Compound  Space group  System  Functional  Strain component in the direction normal to (0001) [%]
α-titanium  -  -1.6% (0001) biaxial strain  DFT-PBE  1.260
Mn₃Fe₃Sn₂  P6̄m2  +0.5% (0001) biaxial strain  DFT-PBEsol  -0.330
silver chromium disulfide  R3m  +2% (0001) biaxial strain  DFT-PBEsol  -1.542
ferroelectric lithium metatantalate  R3c  -1.5% (0001) biaxial strain  DFT-PBEsol  0.966
W₃VS₇Se  P3m1  +1.2% (0001) biaxial strain  PBE+D3(BJ)  -0.369
CrTaS2Se2  P3m1  -1.5% biaxial strain in the (0001) plane  rev-vdW-DF2  0.611
InGaAlN₃  P3m1  +1.5% (0001) biaxial strain  DFT-PBEsol  -0.887
W2Mo2S7Se  P3m1  -2% biaxial strain in the (0001) plane  PBE+D3(BJ)  0.700
ZrMoCN  P-3m1  +3% biaxial strain in the (0001) plane  DFT-PBEsol  -2.660
Ba3CdTa2O9  P-3m1  +1.5% biaxial strain in the (0001) plane  DFT-PBE  -1.117
ordered PtS₀.₇₅Se₁.₂₅  P3m1  +2.4% (0001) biaxial strain  r2SCAN+D3(BJ)  -5.325
Mg₂CdHg₃O₆  R3  -1% (0001) biaxial strain  DFT-PBEsol  0.972